We ran r²SCAN on an O atom (bonded to 3 In; 2.25 Å from the defect) at an O vacancy (charge +2; the missing O was bonded to 3 In and 1 Ga; nearest metals In at 2.0 Å, In at 2.2 Å, Ga at 2.8 Å, In at 2.8 Å and In at 3.5 Å) in amorphous InGaZnO4 quenched at 270 K/ps (remark: not checked against measurements; a learned potential made the glass; the structure isn't a minimum in HSE06; includes a lasting rearrangement of the glass; without the cell's charged background, about 0.2 eV higher per unit of positive charge; with the core hole its sign may differ) and found that its initial-state O 1s binding-energy shift (relative to its element's mean in the defect-free film) is 0.07 eV and its initial-state O 1s binding-energy shift (relative to the same atom without the defect) is 0.11 eV.